First-principles data

[PET-OMat, by classical dynamics at 300 K] Mn2CrF6 [P21], temperature: 800: linear expansion coefficient α at 300 K from uMLIP molecular dynamics = 12.0 10⁻⁶/K
[PET-OMat, by classical dynamics at 300 K] CsRuO₃ [P6̄m2, No. 187], temperature: 800: linear expansion coefficient α at 300 K from uMLIP molecular dynamics = 38.6 10⁻⁶/K
[PET-MAD, by classical dynamics at 300 K] NaRh₂AsO₆ [C2/m, No. 12], temperature: 800: linear expansion coefficient α at 300 K from uMLIP molecular dynamics = 18.1 10⁻⁶/K
[PET-OMat, by classical dynamics at 300 K] MnV₂O₇ [C2, No. 5], temperature: 800: linear expansion coefficient α at 300 K from uMLIP molecular dynamics = 5.4 10⁻⁶/K
[PET-MAD, by classical dynamics at 300 K] ZrPtSn [F-43m], temperature: 1600: linear expansion coefficient α at 300 K from uMLIP molecular dynamics = 8.7 10⁻⁶/K
[PET-MAD, by classical dynamics at 300 K] Ba₅TlBi₂ [I4/mcm, No. 140], temperature: 400: linear expansion coefficient α at 300 K from uMLIP molecular dynamics = 12.0 10⁻⁶/K
[PET-OMat, by classical dynamics at 300 K] UCr₄C₄ [I4/m, No. 87], temperature: 1600: linear expansion coefficient α at 300 K from uMLIP molecular dynamics = 8.2 10⁻⁶/K
[PET-MAD, by classical dynamics at 300 K] ordered Ba₂Ge₀.₅Si₀.₅O₂ [Pmn2₁, No. 31], temperature: 1600: linear expansion coefficient α at 300 K from uMLIP molecular dynamics = 20.6 10⁻⁶/K
[PET-OMat, by classical dynamics at 300 K] CeIrSi [Pnma, No. 62], temperature: 1200: linear expansion coefficient α at 300 K from uMLIP molecular dynamics = 11.9 10⁻⁶/K
[PET-MAD, by classical dynamics at 300 K] Cs2ZnCl2F2 [Pnma], temperature: 800: linear expansion coefficient α at 300 K from uMLIP molecular dynamics = 43.1 10⁻⁶/K
[PET-OMat, by classical dynamics at 300 K] monoclinic wolframite-type cupric tungstate [P2/c, No. 13], temperature: 800: linear expansion coefficient α at 300 K from uMLIP molecular dynamics = 5.7 10⁻⁶/K
[PET-MAD, by classical dynamics at 300 K] TcAlSi [P4/nmm, No. 129], temperature: 1200: linear expansion coefficient α at 300 K from uMLIP molecular dynamics = 10.0 10⁻⁶/K